Simulation summary

According to DFT (r2SCAN), ordered Cd0.5Hg0.5S [R3m] (P = 3 GPa) has a volume of 24.6 Å³ per atom.
At the DFT (r2SCAN) level, Zn2PCl2 [C2/m] (cell parameters taken from Hg2PCl2) shows a mean distance to the nearest neighbour of 2.357 Å and a mean distance from the Zn site to its 2 nearest neighbours of 2.414 Å.
According to hybrid DFT (HSE06), CaAg5Mg [I-4m2] has a formation energy of -0.20 eV per atom.
At the DFT (r2SCAN) level, LaNiAgGa [R3m] shows a lowest optical phonon at the zone centre (negative if imaginary) of 93.24 cm⁻¹.